Calculations on Bi3 S6 Sc1 (space group No. 11) with r²SCAN+rVV10 yield a total magnetic moment per atom of 0.00 μB/atom.